Calculated properties

With optB88-vdW, we obtain for CrIr<sub>2</sub>Ni<sub>9</sub> (No. 123) (remark: doubtful: it includes the strain energy of another functional's geometry) a ΔE<sub>f</sub> of 0.03 eV atom⁻¹.